First-principles data

With r2SCAN with a full core hole, we obtain for a random O atom in In-Ga-Zn oxide (amorphous, 3:1:2 metal atomic ratio) (defect-free) (remark: such values missed their lab check; a learned potential made the glass) a centre of gravity of the oxygen K-edge absorption spectrum over 528–548 eV, with 1 eV broadening and calibration to the measured peak of ZnO, averaged across 32 sites of 538.44 eV, a centroid energy Ec of the O K-edge X-ray absorption spectrum (integration window 528–548 eV, 1 eV broadening, measured ZnO peak as energy calibrant, smallest value for 32 sites) of 538.07 eV, a spectral centre of mass of the O K-edge absorption (528 to 548 eV, 1 eV smearing, calibrated using the measured peak of ZnO, maximum among 32 sites) of 539.03 eV, a 1-standard-deviation spread in the center of gravity of the O K-edge absorption spectrum over 32 sites of 0.23 eV, a center of gravity of the O K-edge absorption from 528 to 548 eV (mean of the 4 sites coordinated to 3 In, 1 eV broadening, energy scale calibrated to the measured ZnO peak) of 538.41 eV and a centre of gravity of the oxygen K-edge absorption spectrum in the range 528–548 eV (broadened by 1 eV, calibrated to the experimental ZnO peak), mean for the 8 sites with 3 In and 1 Zn nearest neighbours of 538.33 eV. With LAK with a full core hole on r2SCAN geometries, we obtain for a random O atom in In-Ga-Zn oxide (amorphous, 1:2:1 metal atomic ratio) (defect-free) (remark: such values missed their lab check; a learned potential made the glass) an intensity-weighted mean energy of O K-edge absorption in the 528–548 eV range, averaged over the 3 sites where the absorber bonds to 1 In, 2 Ga and 1 Zn, with spectra broadened by 1 eV and calibrated to the measured peak of ZnO of 538.83 eV and an intensity-weighted mean energy of O K-edge absorption in the 528–548 eV range, averaged over the 3 sites where the absorber bonds to 1 In, 1 Ga and 1 Zn, with spectra broadened by 1 eV and calibrated to the measured peak of ZnO of 538.65 eV. Calculations on a hydroxyl's O at interstitial H (charge +1) in amorphous In-Ga-Zn oxide (In:Ga:Zn = 2:1:2) with r2SCAN with a full core hole (remark: such values missed their lab check; a learned potential made the glass; some sites aren't minima in HSE06; some sites include a lasting rearrangement of the glass) yield a centre of gravity of the oxygen K-edge absorption spectrum over 528–548 eV, with 1 eV broadening and calibration to the measured peak of ZnO, averaged across 14 sites of 539.37 eV, a centroid energy Ec of the O K-edge X-ray absorption spectrum (integration window 528–548 eV, 1 eV broadening, measured ZnO peak as energy calibrant, smallest value for 14 sites) of 539.00 eV, a spectral centre of mass of the O K-edge absorption (528 to 548 eV, 1 eV smearing, calibrated using the measured peak of ZnO, maximum among 14 sites) of 539.88 eV, a 1-standard-deviation spread in the center of gravity of the O K-edge absorption spectrum over 14 sites of 0.29 eV, a centre of gravity of the oxygen K-edge absorption spectrum in the range 528–548 eV (broadened by 1 eV, calibrated to the experimental ZnO peak), mean for the 3 sites with 2 In and 1 Zn nearest neighbours of 539.43 eV and a centre of gravity of the oxygen K-edge absorption spectrum in the range 528–548 eV (broadened by 1 eV, calibrated to the experimental ZnO peak), mean for the 3 sites with 1 In and 1 Zn nearest neighbours of 539.42 eV. With r2SCAN with half a core hole, we obtain for a hydroxyl's O at interstitial H (charge +1) in In-Ga-Zn oxide (amorphous, 1:3:2 metal atomic ratio) (remark: such values missed their lab check; a learned potential made the glass) a spectral centre of mass of the O K-edge absorption (528 to 548 eV, 1 eV smearing, calibrated using the measured peak of ZnO, maximum among 16 sites) of 540.62 eV, a 1-standard-deviation spread in the center of gravity of the O K-edge absorption spectrum over 16 sites of 0.26 eV, an E_onset(defect) − E_onset(defect-free) for the O K edge of the same atom, averaged over 16 sites of 2.06 eV, a defect-induced shift of the O K-edge XAS onset for the same atom (lowest of 16 sites) of 1.62 eV, an O K-edge absorption onset shift relative to the same atom without the defect, maximum over 16 sites of 2.50 eV and a SD (1σ) of the shift in O K-edge XANES onset energy over 16 sites of 0.29 eV. With r2SCAN with half a core hole, we obtain for a random O atom in InGaZnO4 with an amorphous structure (defect-free) (remark: such values missed their lab check; a learned potential made the glass) an intensity-weighted mean energy of O K-edge absorption in the 528–548 eV range, averaged over the 11 sites where the absorber bonds to 1 In, 1 Ga and 1 Zn, with spectra broadened by 1 eV and calibrated to the measured peak of ZnO of 538.83 eV and an intensity-weighted mean energy of O K-edge absorption in the 528–548 eV range, averaged over the 7 sites where the absorber bonds to 1 In, 1 Ga and 2 Zn, with spectra broadened by 1 eV and calibrated to the measured peak of ZnO of 538.90 eV. Calculations on the O atom (of those within 4 Å) whose 1s level changes most at an O vacancy (charge 0) in In2O3 with an amorphous structure with r2SCAN with half a core hole (remark: such values missed their lab check; a learned potential made the glass; most sites may ionize in a larger cell; some sites aren't minima in HSE06; some sites include a lasting rearrangement of the glass) yield a centre of gravity of the oxygen K-edge absorption spectrum over 528–548 eV, with 1 eV broadening and calibration to the measured peak of ZnO, averaged across 12 sites of 538.13 eV, a centroid energy Ec of the O K-edge X-ray absorption spectrum (integration window 528–548 eV, 1 eV broadening, measured ZnO peak as energy calibrant, smallest value for 12 sites) of 537.64 eV, a spectral centre of mass of the O K-edge absorption (528 to 548 eV, 1 eV smearing, calibrated using the measured peak of ZnO, maximum among 12 sites) of 538.75 eV, a 1-standard-deviation spread in the center of gravity of the O K-edge absorption spectrum over 12 sites of 0.31 eV, a center of gravity of the O K-edge absorption from 528 to 548 eV (mean of the 5 sites coordinated to 3 In, 1 eV broadening, energy scale calibrated to the measured ZnO peak) of 538.15 eV and a center of gravity of the O K-edge absorption from 528 to 548 eV (mean of the 7 sites coordinated to 4 In, 1 eV broadening, energy scale calibrated to the measured ZnO peak) of 538.11 eV. With LAK with a full core hole on r2SCAN geometries, we obtain for a random O atom in In-Ga-Zn oxide (amorphous, 5:1:6 metal atomic ratio) (defect-free) (remark: such values missed their lab check; a learned potential made the glass) a centre of gravity of the oxygen K-edge absorption spectrum in the range 528–548 eV (broadened by 1 eV, calibrated to the experimental ZnO peak), mean for the 5 sites with 3 In and 1 Zn nearest neighbours of 538.24 eV and a centre of gravity of the oxygen K-edge absorption spectrum in the range 528–548 eV (broadened by 1 eV, calibrated to the experimental ZnO peak), mean for the 5 sites with 1 In and 3 Zn nearest neighbours of 538.55 eV. With LAK with a full core hole on r2SCAN geometries, we obtain for the O atom (of those within 4 Å) whose 1s level changes most at an O vacancy (charge 0) in amorphous In-Zn oxide (In:Zn = 1:3) (remark: such values missed their lab check; a learned potential made the glass; most sites may ionize in a larger cell; some sites aren't minima in HSE06; some sites include a lasting rearrangement of the glass) a centre of gravity of the oxygen K-edge absorption spectrum in the range 528–548 eV (broadened by 1 eV, calibrated to the experimental ZnO peak), mean for the 8 sites with 1 In and 3 Zn nearest neighbours of 538.39 eV, a center of gravity of the O K-edge absorption from 528 to 548 eV (mean of the 3 sites coordinated to 4 Zn, 1 eV broadening, energy scale calibrated to the measured ZnO peak) of 538.42 eV, an E_onset(defect) − E_onset(defect-free) for the O K edge of the same atom, averaged over 16 sites of -0.31 eV, a defect-induced shift of the O K-edge XAS onset for the same atom (lowest of 16 sites) of -0.94 eV, an O K-edge absorption onset shift relative to the same atom without the defect, maximum over 16 sites of 0.01 eV and a SD (1σ) of the shift in O K-edge XANES onset energy over 16 sites of 0.25 eV.